DFT results

Crystal & Case & Theory & Result \\
\hline
otherwise bare Si(001)-2×1 surface with a full top layer of Ge atoms & reaction SiHCl3(g) → SiHCl2* + Cl* (dissociative adsorption; the two halves go to the two atoms of one dimer) at whichever two nearby dimer atoms give the lowest path (bare Ge and bare Ge), 2.36 nm² surface cell & r2SCAN+rVV10 & length of the new Si-Ge bond in the product 2.36 Å; length of the new Cl-Ge bond in the product 2.20 Å \\
clean Ge(001)-2×1 & reaction SiH2(g) → SiH2* (addition to dangling bonds; the Si atom bridges the two sites) at neighbouring atoms of two dimers in one row (bare Ge and bare Ge), 2.56 nm² cell & r2SCAN+rVV10 & length of the new Si-Ge bond in the product (shorter of two) 2.46 Å; length of the new Si-Ge bond in the product (longer of two) 2.47 Å \\